Calculated properties

At the r²SCAN level, Cu3 Ga3 O2 S4 [P-1] (remark: doubtful) shows an electron effective mass of 0.32 m_e.